Compound  Symmetry  System  Functional  Remark  Result
gas-phase electron-impact dissociative ionization CH2(SiCl3)2 + e⁻ → Cl⁺ + SiCl3CH2SiCl2 + 2e⁻  -  parent molecule: bis(trichlorosilyl)methane  r²SCAN-D4//ωB97X-D3(BJ)  not checked against measurements  Eth (thermochemical, 0 K) 17.67 eV
gas-phase dissociation RuMeCl3 → RuMeCl2 + Cl  -  -  B2GP-PLYP-D3(BJ)//ωB97X-D3(BJ)  not checked against measurements; a ground state's spin is unsure  0 K bond dissociation energy 2.72 eV
iridium monosilicide  No. 62  (102) facet, outer planes as cut: Si/Ir/Si/Si at depths of 0.0/0.3/0.4/0.7 Å, axes: 5.6 × 3.3 × 6.3 Å  rev-vdW-DF2  not checked against measurements  surface energy σ (at mid-range chemical potentials) 2.31 J m-2; surface energy σ (Si-poor limit) 2.45 J m-2; surface energy σ (Si-rich limit) 2.16 J m-2
a-Si2N2O slab carrying 1.7 NH2, 3.4 OH and 3.4 NH per nm² of surface  -  etch step (*NH)2(*O)Si(OH) + HF(g) + NH3(g) → (*NH)2(*O)SiF + H2O(g) + NH3(g) (HF replacing OH, with NH3 as the proton's relay), Si site with initial bond lengths Si-O 1.62, 1.66 Å and Si-N 1.70, 1.73 Å, breaking the 1.62 Å bond, 1.18 nm² cell  HSE06-D3(BJ)//r²SCAN+rVV10  one patch of a glass that a learned potential made; one site of one small amorphous model; the saddle covers only a later part of the step; the surface is metastable, as it has a lower form  calculated transition-state bandgap of the thin slab with surface states 4.73 eV
β-Si3N4(0001) with 6.0 NH2 and 6.0 NH per nm²  -  band of the rock of NH2 bonded to Si (5 modes per cell) at the reacting site before the step N-H* + Hf(NMe2)4 → N-Hf(NMe2)3* + HNMe2, 1.5 nm² cell  GGA-PBEsol  not checked against measurements; rough, from few k-points  absolute IR intensity A per cell (E ∥ surface, both directions summed) 550 km/mol
clean Si0.75Ge0.25(001)-(2×1), coherently strained to the Si lattice constant (−1.0%)  -  reaction SiH2Cl2(g) → SiHCl2* + H* (dissociative adsorption) at the two atoms of one dimer (bare Si and bare Si), lateral cell area of 2.36 nm²  transition-state theory on HSE06-D3(BJ)//r²SCAN+rVV10  r2SCAN+rVV10 missed its lab check on barriers; one random arrangement of the alloy  decadic logarithm of the rate per available site in 1/s, from the gas phase over the barrier, at 1 Torr and 400 °C 2.7; decadic logarithm of the rate per available site in 1/s, from the gas phase over the barrier, at 1 Torr and 600 °C 2.5; decadic logarithm of the rate per available site in 1/s, from the gas phase over the barrier, at 1 Torr and 800 °C 2.4; decadic logarithm of the rate per available site in 1/s, from the gas phase over the barrier, at 1 Torr and 1000 °C 2.4; lg(k/s⁻¹), adsorbed state → TS, at 400 °C 9.6; lg(k/s⁻¹), adsorbed state → TS, at 600 °C 10.2
Ti substituting for Ru at the Σ3 (111)[1-10] symmetric tilt grain boundary in CsCl-type RuAl  -  most stable site, one solute atom per 0.62 nm²  r²SCAN  -  solute-to-nearest-Ru distance for the Ti solute 2.26 Å; solute-to-nearest-Al distance for the Ti solute 2.64 Å; Bader charge on the Ti solute atom 1.18 e; local magnetic moment of the Ti solute from Hirshfeld analysis 0.00 μB; Voronoi cell volume of the Ti solute 14.1 Å^3
BuSH adsorbed on Co(0001), with a full layer of H in fcc hollows  -  coverage 1.19 per nm², intact  r²SCAN+rVV10  not checked against measurements  binding energy to the surface (negative if bound) -0.58 eV
amorphous Al2O3  -  one He atom, at one cell's bottleneck, in a ring of 6 Al and 6 O atoms, centred 1.7 Å from the nearest atom of the undisturbed glass, closest contact He to O 2.06 Å  transition-state theory on r²SCAN+rVV10  not checked against measurements; a learned potential made the glass; uncertain by an order of magnitude or more; a real film may be far more permeable  common logarithm of that cell's permeation coefficient in mol/(m s Pa) for a dilute gas at 25 °C -37.5; common logarithm of that cell's permeation coefficient in mol/(m s Pa) for a dilute gas at 200 °C -28.5; common logarithm of that cell's permeation coefficient in mol/(m s Pa) for a dilute gas at 400 °C -24.0
fragmentation of gaseous Si2H3⁺ to SiH2Si⁺ and a neutral H atom  -  parent molecule: disilenyl radical  ωB97M-V//ωB97X-D3(BJ)  not checked against measurements  fragmentation energy at 0 K 3.14 eV
reaction Mo(HN(CH3)2)(N(CH3)2)3(NH)* → Mo(N(CH3)2)3(NH)* + HN(CH3)2* on Mo/N-terminated β-Mo2N(001)  -  -  RPBE//rev-vdW-DF2  this method puts whole depositions too far uphill  ΔE_rxn (species adsorbed separately) -1.44 eV
β-phase Ga2O3 (C2/m) at a doping level of 1.6×10²¹ cm⁻³ (La substituting for 4.17% of the Ga atoms)  -  neutral impurity under periodic boundary conditions, site surrounded by 6 O, site-symmetry group m (Cs), cell held at the undoped r2SCAN lattice, without spin-orbit coupling  r²SCAN  the same calculation in HSE06 missed its lab check; other states lie between the host-like edges  calculated shift in bandgap energy from the undoped to the doped crystal (host-like band edges) 0.180 eV
N at the Σ13 (431)[-111] symmetric tilt grain boundary in fcc Cu  -  interstitial, 1.02 solute atoms per nm²  r²SCAN + Landauer transport  this method missed its lab check on pure metals' clean boundaries; the solute changed the boundary's structure; may not be converged  RA_doped − RA_clean 0.125 fΩ m²; resistance-area product 0.266 fΩ m²; mean electron reflection probability 23.6 %; Landauer conductance per unit area 0.8851 ×10¹⁵ S/m²
isolated system of one neutral sodium atom and one neutral tin atom  -  lowest-energy state found, separate α and β spatial orbitals  scalar-relativistic MP2  unlike r2SCAN's  difference between the numbers of majority- and minority-spin electrons at 1 Å 3
CH2N adsorbate on the silicon-terminated (111) face of TiSi2 in the C54 structure  -  -  optB88-vdW//rev-vdW-DF2  the same calculation in rev-vdW-DF2 missed its lab check  reaction energy to form it from the gases CH4, NH3 and H2 1.12 eV
clean W(110)  -  I atom (bonded to 3 W of the surface; one of 2 alike) of reacted SiH2I2 (split into SiH2 (on W) and 2 × I (on W)), adsorbed at a surface density of 0.88 × 10¹⁴ per cm²  r²SCAN ΔSCF on r²SCAN+rVV10 geometries  not checked against measurements; other products may be lower  I 3d5/2 core-level shift (CLS) from I bound to Si in gas-phase SiH2I2 after conversion to the vacuum scale by adding the adsorbate-free surface's work function -1.38 eV; initial-state contribution to the I 3d5/2 core-level shift relative to I bonded to Si in gas-phase SiH2I2, with the work function of the adsorbate-free surface added 1.62 eV; final-state relaxation contribution to the I 3d5/2 chemical shift from iodine bonded to silicon in the free SiH2I2 molecule, vacuum-referenced by adding the adsorbate-free surface's work function -3.00 eV
gaseous AlH2(SH)  -  name: dihydrido(sulfanyl)aluminium  r²SCAN-D4//ωB97X-D3(BJ)  not checked against measurements  vertical ionisation energy (VIE) 10.20 eV; adiabatic ionization potential 9.62 eV; EA_adiab 0.60 eV; vertical detachment energy of the anion 1.38 eV
Ga–As bond oxidation in GaCl2(H2O)-AsH2 (GaAs cluster model) by aqueous Br2  -  stepwise oxidation mechanism, 3 additional explicit waters, etchant concentration 1 mol/L  PBE0-D3(BJ)/SMD//B3LYP-D4  this method missed its lab check; the metal has fewer neighbors than in many solids, so may react far more easily than its film; the metal may hold too few waters; ωB97M-V's barriers on metals are below measured ones  Gibbs free energy of activation ΔG‡ at 25 °C for the greatest climb from the reactants or any previously reached minimum 102.6 kJ mol⁻¹; log₁₀(k_TST/s⁻¹) per bond (25 °C, [etchant] = 1 M) -5.2
clean Si(001)-2×1  -  reaction AsH3(g) → AsH2* + H* (dissociative adsorption; AsH2 goes to the Si atom and H to the P atom) at the two atoms of one dimer (bare Si and bare P), 2.36 nm² cell  HSE06-D3(BJ)//r²SCAN+rVV10  not checked against measurements; its electronic state is in doubt; the adsorbed state is at another site  pre-reaction adsorption energy, negative when bound -1.12 eV
SiHF/Rh(211) adsorption system  -  -  RPBE//rev-vdW-DF2  the same calculation in rev-vdW-DF2 missed its lab check; some starts fell apart, so it may be short-lived  reaction energy to form it from the gases HF, SiH4 and H2 -2.48 eV
(0001) face of ruthenium with 25% of its hcp hollows filled by oxygen in a 2×2 superstructure  -  surface Ru atom (bonded to 9 Ru, and to Cl of the adsorbate; 1.2 Å below the adsorbate-free surface's top heavy atom) beside intact adsorbed BCl3, adsorbed at a surface density of 0.99 × 10¹⁴ per cm²  RPBE ΔSCF on r²SCAN+rVV10 geometries  its lab check passed, but had no case like this; at best metastable, as a reacted form is lower  Ru 3d5/2 core-level binding energy relative to EF (calibrated against one experimental peak) 279.62 eV; ΔEB(Ru 3d5/2) relative to the substrate line -0.37 eV
gas-phase reaction SbMe2(NEtMe) → SbMe2 + NEtMe  -  -  a collision-limit estimate on ωB97M-V//PBE0-D3(BJ)  not checked against measurements  log10 of the upper limit to the high-pressure-limit rate constant (s⁻¹) at 200 °C -4.3; log10 of the upper limit to the high-pressure-limit rate constant (s⁻¹) at 300 °C -0.1; log10 of the upper limit to the high-pressure-limit rate constant (s⁻¹) at 400 °C 2.8
amorphous multicomponent oxide with In, Ga and Zn cations in a mole ratio of 3:1:1  -  O atom (bonded to 2 In, 1 Ga and 1 Zn at 1.87 to 2.33 Å), defect-free quenched configuration #1  HSE06 on r²SCAN geometries  such values missed their lab check; a learned potential made the glass  NQCC C_Q for ¹⁷O 4.31 MHz
substitutional N at the O site in a-InGaZnO with In:Ga:Zn = 2:2:1  -  threefold O site in the pristine host, with Ga at 1.79 Å and In at 2.10 and 2.12 Å  HSE  a learned potential made the glass; not checked against measurements, and a related check on crystals missed; a single hole may be bound too weakly; one site in one model  trap depth Ec − Et (+/0) 1.71 eV; trap depth Ec − Et (0/-) 0.51 eV; trap level Et − Ev (+/0) 1.02 eV; trap level Et − Ev (0/-) 2.22 eV
TaAs  I41md  free-standing 1.28 nm diameter [110] nanowire, 36 atoms per repeat, as Ta18As18  r²SCAN  not checked against measurements; partly reconstructed from the ideal cut  energy per atom relative to the bulk crystal at 0 K 0.528 eV per atom; excess energy normalized by the nominal surface area at 0 K 1.56 J m-2
one Sb atom on suspended single-layer h-BN with a double vacancy  -  -  HSE06+rVV10 on r²SCAN+rVV10 geometries  not checked against measurements; leaving the opening costs more  penetration barrier through the sheet from the landing site 1.37 eV
Chevrel-phase TlMo6S8  -  after r2SCAN structural relaxation  r²SCAN + SOC  -  mean Fermi velocity vF 1.50 ×10⁵ m/s
gas-phase dissociation Ta(NtBu)(NEt2)2⁺ (rearranged) → Ta(NtBu)(NEt2) + NEt2⁺ (rearranged)  -  -  ωB97M-V//ωB97X-D3(BJ)  not checked against measurements  fragmentation energy at 0 K 3.41 eV
InGaZnO4 with an amorphous structure  -  O atom (bonded to 2 Ga and 1 Zn; 2.53 Å from the defect) at interstitial H (charge -1; as H on metal; nearest metals Ga at 1.7 Å, Zn at 1.7 Å, Zn at 2.8 Å, Ga at 3.1 Å and Zn at 3.2 Å)  r²SCAN  such values missed their lab check; a learned potential made the glass; usually not the lowest form at this charge  NQCC C_Q for ¹⁷O 6.36 MHz; asymmetry parameter of the nuclear quadrupole interaction 0.54
gas-phase reaction Si(CH3)3(N(CH3)2) + cyclo[CH2SiH2CH2SiH2] → Si(CH3)3(CH2SiH2CH2SiH2N(CH3)2)  -  second reactant: a molecular model of a carbosilane ring of two Si; surface modeled: a low-k organosilicate  transition-state theory with Eckart tunneling on r²SCAN-D4//ωB97X-D3(BJ)  not checked against measurements  base-10 logarithm of the limiting high-pressure rate constant k∞ in cm³ molecule⁻¹ s⁻¹ at 100 °C -37.1; base-10 logarithm of the limiting high-pressure rate constant k∞ in cm³ molecule⁻¹ s⁻¹ at 200 °C -32.8; base-10 logarithm of the limiting high-pressure rate constant k∞ in cm³ molecule⁻¹ s⁻¹ at 300 °C -30.0; base-10 logarithm of the limiting high-pressure rate constant k∞ in cm³ molecule⁻¹ s⁻¹ at 400 °C -28.0
diamond cubic silicon  No. 227  Ti_i, most stable configuration on the diffusion path  HSE  the same calculation in r2SCAN missed its lab check  algebraically smallest eigenvalue of Pij, the elastic dipole tensor, in the 0 charge state (positive if the crystal expands) 3.2 eV; intermediate principal elastic dipole component, charge 0 (sign convention: positive = expansive) 3.5 eV; largest principal value of the elastic dipole tensor in charge state 0 (positive for lattice expansion) 3.5 eV
supported Cu_5 cluster on bare α-MoO3(010)  -  lowest-energy structure found, unreacted with the surface  GGA-PBEsol  the same calculation in r2SCAN+rVV10 missed its lab check; may include a change of the surface itself; an atom lies within the surface  energy required to detach a single atom from the cluster onto the bare surface as an isolated adatom -0.43 eV